Measurements on Fe (phase not stated) find a work function of 4.5 eV (single crystal, (110) face, stepped surface). PW91 predicts that the (110) surface of Fe (space group Fm-3m) (8.4 Å film) (remark: doubtful) has a work function of 4.10 eV.

PBE+D3(BJ) gives an atomically thin sheet of triclinic WReSe₄ (space group P-1) (2 layers) (remark: doubtful: the cells may differ in a second way, such as a distortion that only some of them made, so their differences needn't come from the stated change) a work function of 4.73 eV.

DFT-PBE gives the monoclinic PdNiTe₄ (010) surface (space group C2/m) (6.0 Å film) a work function of 4.70 eV.

DFT (LDA) gives a (11-20) slab of nickeline (NiAs) (space group P6₃/mmc) (7.3 Å film) a work function of 5.10 eV.

DFT-PBE predicts that the (001) surface of WMoSi4 (space group I41/amd) (3.9 Å film) has a work function of 4.54 eV.

DFT-PBEsol predicts that the (010) surface of TaMo (space group Cmmm) (7.0 Å film) has a work function of 4.81 eV.

r2SCAN+rVV10 gives Se-site As (As(Se)) (site 4 of 4) in a sheet of GeSb₂Se₄ (1 in 16) (remark: doubtful) a work function of 5.12 eV.

DFT-PBEsol predicts that a slab cut parallel to the (11-20) plane of PdAu (about 7 Å thick ({110} on the underlying cubic axes), with Ni for the outermost Pd) has a work function of 5.07 eV.

DFT-PBEsol gives the rhombohedral NiAgAl₂ (11-20) surface (space group R-3m) (4.2 Å film) a work function of 4.47 eV.

DFT-r2SCAN gives the orthorhombic Ru₂Ir (100) surface (space group Immm) (6.8 Å film) a work function of 4.41 eV.

DFT-PBE predicts that a slab cut parallel to the (10-10) plane of SnCu (about 11 Å thick, with Bi for the outermost Sn) has a work function of 4.12 eV.

DFT-PBEsol gives the hexagonal CoTe (10-10) surface (space group P6₃/mmc) (6.7 Å film) a work function of 4.67 eV.